Crystal, Space group, observed, Theory, Computed electronic band gap [eV]
O5 Sb2, C2/c, O5 Sb2 (phase not stated): band gap 3.0 eV (anodic passive film on the metal), hybrid DFT (HSE06), 2.4